DFT results

* TiCo2Hg (Fm-3m): GGA-PBE (remark: without LO-TO splitting) highest zone-center phonon frequency 218 cm-1
* Tl6NI3 (Fm-3m, cubic): PET-MAD-S 1.6 (machine-learned potential) (remark: without LO-TO splitting) highest zone-center phonon frequency 120 cm-1